DFT results

According to PBE, Ba<sub>2</sub>SeS in R-3m has a formation energy of -2.10 eV/atom.
At the r2SCAN level, Na4Mn3As2Se2 in Cmm2 shows a volume of 22.0 Å³/atom.
At the r2SCAN level, EuPdAu<sub>4</sub> intermetallic in R3m shows a formation energy of -0.55 eV/atom.
At the r2SCAN+rVV10 level, Sr<sub>4</sub>Mn<sub>7</sub>As<sub>6</sub>Se<sub>2</sub> in Cm shows a density of 4.90 g/cm³, an energy above competing phases of 78 meV/atom and a cohesive energy of 3.95 eV/atom.
At the r2SCAN+D4 level, TiI2F2 in Immm (no spin) shows a formation energy of -2.26 eV/atom.
According to HSE06, calcium thorium fluoride (CaThF<sub>6</sub>) in P-6m2 has a calculated band gap of 7.83 eV.
At the PBEsol+DMFT at 600 K with a fixed double counting, paramagnetic level, manganese ditelluride in P-3m1 (double counting: fixed, kelvin: 600) shows a paramagnet's gap by DMFT of 0.0 eV, a paramagnet's largest lasting local moment along one axis by DMFT of 3.3 μB and a largest instantaneous local moment along one axis by DMFT of 3.51 μB.
According to r2SCAN, strontium copper oxychloride in I4/mmm has a density of 4.58 g/cm³, an energy above competing phases of -21 meV/atom and a cohesive energy of 4.63 eV/atom.